Computed values

| compound | symmetry | case | method | remark | result |
|---|---|---|---|---|---|
| (110)-oriented RhPdZnGa surface | F$\bar{4}$3m | 8.5 Å film | HSE06 | doubtful: it includes the strain energy of another functional's geometry | E$_{surf}$ 1.4 J/m^2 |
| Nb$_3$WAl$_2$C$_2$ | P3m1 | neutral N interstitial ($\mathrm{N_{i}}$), 32-atom cell | HSE06 | - | N(E) within ~0.4 eV of E$_F$ 0.300 states/eV per atom |